| formula | case | functional | remark | result |
|---|---|---|---|---|
| F2 on amorphous SiO2 with 4.1 OH/nm² | molecular adsorption, coverage 0.69 nm⁻² | ωB97M-V//r2SCAN+rVV10 | the same calculation in r2SCAN+rVV10 missed its lab check; one small patch, and a learned potential made the glass; the surface is metastable, as it has a lower form; at best metastable, as a reacted form is lower in r2SCAN+rVV10 | E_ads (negative for stable adsorption) 0.20 eV |
| AsH3 adsorption on Si(100)-2×1 with a single H on each atom of every dimer | molecular adsorption, coverage 0.85 nm⁻² | r2SCAN+rVV10 | not checked against measurements | E_ads (negative for stable adsorption) -0.18 eV |
| BCl3 adsorbed on Ru(0001) | - | r2SCAN+rVV10//rev-vdW-DF2 | the same calculation in rev-vdW-DF2 missed its lab check | adsorption energy (negative values indicate binding) -2.03 eV; formation energy referenced to gas-phase HCl, BH3 and H2 -4.44 eV |
| adsorption structure of H2O on bare, non-hydroxylated α-Al2O3(1-102) | molecular adsorption, coverage 0.82 nm⁻² | HSE06-D3//r2SCAN+rVV10 | - | E_ads (negative for stable adsorption) -1.52 eV |
| H2Se on amorphous HfO2 with 6.7 OH/nm² | molecular adsorption, coverage 0.84 nm⁻² | rev-vdW-DF2//r2SCAN+rVV10 | not checked against measurements; one small patch, and a learned potential made the glass | E_ads (negative for stable adsorption) -0.54 eV |